When the hcp Ru(0001) / 4 atomic planes of bcc Ta(110) / hcp Ru(0001) junction (layers given from bottom to top, coincidence supercell of 11:9:11 surface cells, strain ≤ 0.1%, close-packed directions rotated by 5° then 5° from one crystal to the next) is calculated with PBEsol (remark: the same calculation in r2SCAN missed its lab check; an idealized interface), the work of adhesion between the Ta and the upper Ru is 5.50 J m⁻². When an N vacancy near the interface of Si2N2O on Si(001) (3.2 Å into the amorphous Si2N2O from interface 2, at a site bonded to 3 Si) is calculated with HSE06 (remark: one site in one model; shallow levels aren't counted), the stable charge state q for EF = EV (Si) is 1 e and the most stable charge state for a Fermi level at the Si conduction-band edge is -1 e. When one impact of a neutral 25 eV Ar atom on bare Si0.5Ge0.5(100), with buckled dimers (p(2×2)) (incident along the normal, aimed at a point 0.1 Å from the middle of the widest gap between the top atoms, on a line that passes 0.51 Å from Ge 2.9 Å below the top and 1.52 Å from Ge 4.3 Å below the top, slab at 0 K, depths below the host's highest atom, negative above it) is calculated with r²SCAN molecular dynamics (remark: one trajectory, not a mean), the instantaneous projectile kinetic energy (t = 39.6 fs) is 5.19 eV, the instantaneous projectile kinetic energy (t = 43.7 fs) is 4.29 eV, the instantaneous projectile kinetic energy (t = 66.9 fs) is 6.45 eV, the instantaneous projectile kinetic energy (t = 107.3 fs) is 5.72 eV, the instantaneous projectile kinetic energy (t = 142.5 fs) is 6.67 eV and the instantaneous projectile kinetic energy (t = 165.4 fs) is 6.72 eV. When an O atom (bonded to 2 In and 1 Ga at 1.88 to 2.17 Å) in InGaZnO4 in the amorphous state (quenched sample no. 7, free of defects) is calculated with LAK on r²SCAN geometries (remark: such values missed their lab check; a learned potential made the glass), the ¹⁷O quadrupolar coupling constant C_Q is 5.99 MHz.